Calculated properties

Calculations on InH<sub>2</sub>F in No. 123 with optB86b-vdW yield a DOS near E<sub>F</sub> (about ±0.2 eV) of 0.067 states/eV per atom.
Calculations on δ-TiCu ([100] axis strained uniaxially by +3.6%) with PET-OMat-S (machine-learned potential) yield a lowest q = 0 optical phonon frequency ν<sub>opt</sub> (minus sign if imaginary) of 191.5 1/cm.
Calculations on SrMg<sub>2</sub>Pb in No. 123 with DFT-r2SCAN yield a heat of formation of -0.11 eV/atom.
Calculations on Ga<sub>6</sub>AlSb<sub>7</sub> in No. 160 ([0001] axis strained uniaxially by +0.8%) with DFT-PBE yield an a-axis lattice constant of 4.392 angstrom, a unit cell dimension c of 75.91 angstrom, a volumetric mass density of 5.097 g/cm³, an average nearest-neighbor distance ⟨d<sub>NN</sub>⟩ of 2.694 angstrom, a minimum first-shell coordination distance d<sub>min</sub> of Sb of 2.693 angstrom and a longest center-to-vertex distance in the Sb coordination polyhedron of 2.713 angstrom.
With PET-MAD-S 1.6 (machine-learned potential), we obtain for RhPd<sub>2</sub> in No. 12 ([100] axis strained uniaxially by -0.75%) a V/N of 14.5 A^3/atom.
Calculations on LiYAgP<sub>2</sub> in No. 47 with DFT-r2SCAN yield a DOS near E<sub>F</sub> (about ±0.2 eV) of 0.338 states/eV per atom.
Calculations on Pt<sub>2</sub>S<sub>2</sub>SeTe in No. 8 ([100] axis strained uniaxially by -1%) with DFT (LDA) yield a DOS near E<sub>F</sub> (about ±0.2 eV) of 0.235 states/eV per atom and a strain energy per atom of 0.686 meV atom⁻¹.
With DFT-PBEsol, we obtain for GeSi<sub>7</sub> in No. 146 ((0001) plane strained biaxially by +2.4%) an a-axis lattice constant of 9.620 angstrom, a unit cell dimension c of 5.661 angstrom, a volumetric mass density of 2.956 g/cm³, an average nearest-neighbor distance ⟨d<sub>NN</sub>⟩ of 2.362 angstrom, a minimum first-shell coordination distance d<sub>min</sub> of Si of 2.345 angstrom and a longest center-to-vertex distance in the Si coordination polyhedron of 2.463 angstrom.
With DFT-PBE, we obtain for WMnO4 in Cmmm a volumetric mass density of 7.436 g/cm³, an average nearest-neighbor distance ⟨d<sub>NN</sub>⟩ of 1.961 angstrom, an a-axis lattice constant of 6.547 angstrom, a b-axis lattice constant of 6.963 angstrom, a unit cell dimension c of 2.966 angstrom and an average nearest-neighbor distance at the 6-coordinate W site of 1.973 angstrom. As measured, WMnO4 (monoclinic, P2/c) has a density of 7.2 g/cm³ (298 K).
With GFN1-xTB (tight binding), we obtain for Ge<sub>4</sub>Sn in No. 119 (remark: without LO-TO splitting) a highest Γ-point phonon frequency of 238 1/cm.
With DFT-PBEsol, we obtain for CuCr<sub>2</sub>S<sub>4</sub> in No. 10 a DOS near E<sub>F</sub> (about ±0.2 eV) of 0.499 states/eV per atom, a spin polarisation of the electronic states near the Fermi level of 84.85 %, a largest single-site spin moment (m<sub>max</sub>) of 2.595 Bohr magnetons and an energy relative to the Fd-3m phase of 86.21 meV atom⁻¹.
Calculations on LaPtSi in No. 109 with SevenNet-0 (machine-learned potential) yield a heat of formation of -1.18 eV/atom.
With PET-OMat-S (machine-learned potential), we obtain for ZrTaNb<sub>4</sub>N<sub>6</sub> in No. 12 ((100) plane strained biaxially by +2%) a V/N of 11.4 A^3/atom.
Calculations on Ge<sub>3</sub>Si in No. 12 ([001] axis strained uniaxially by +2%) with DFT-HSE06 yield a theoretical minimum direct energy gap of 0.825 eV.
Calculations on TiHfCN in P4/mmm with PET-OMat-S (machine-learned potential) yield a V/N of 11.2 A^3/atom.
With PET-MAD-S 1.6 (machine-learned potential), we obtain for Zr<sub>3</sub>Si<sub>3</sub>N<sub>8</sub> in No. 6 a bulk modulus B of 177 GPa.